Simulation summary

| crystal | symmetry | case | functional | result |
|---|---|---|---|---|
| La2BaSe3 | P-3m1, No. 164 | under +2.4% shear between [11-20] and [0001] | r2SCAN meta-GGA | electronic density of states near the Fermi level (within about 0.2 eV) 0.455 states/eV per atom; E(ε) − E(0) 2.585 meV per atom; shear stress 1.130 GPa |
| RuVGe | P-6m2, No. 187 | - | HSE12s | electronic density of states near the Fermi level (within about 0.2 eV) 0.495 states/eV per atom; Fermi-surface average of vF 5.538 10⁵ m/s |
| Al3Ga2PSb4 | R3m, No. 160 | - | r2SCAN meta-GGA | minimum optical phonon frequency ω_min at the Γ point (imaginary modes negative) 39.30 1/cm |
| CuLaSr2 | P4mm, No. 99 | - | PET-OMat-S (machine-learned potential) | arithmetic mean of the Voigt and Reuss shear moduli 11.26 GPa; Hill Young's modulus EH 28.63 GPa; C11 44.04 GPa; C12 8.47 GPa; C13 12.34 GPa; C33 34.30 GPa |
| RhIrMo2 | P4/mmm, No. 123 | - | AM05 | electronic density of states near the Fermi level (within about 0.2 eV) 0.527 states/eV per atom; Fermi-surface average of vF 6.852 10⁵ m/s |
| GaPtV | F-43m, No. 216 | - | DFT (PBEsol) | calculated band gap 0.22 eV |
| Ga2AgAsTe2 | I-4m2, No. 119 | - | r2SCAN meta-GGA | calculated density 5.731 g/cm3; mean nearest-neighbor separation 2.589 Å; unit-cell parameter a 4.191 Å; c-axis length 19.05 Å; avg. NN distance at the Ga site (4 neighbors) 2.567 Å |
| Al4GaAs5 | Imm2, No. 44 | - | r2SCAN+D4 | E_f -0.58 eV per atom |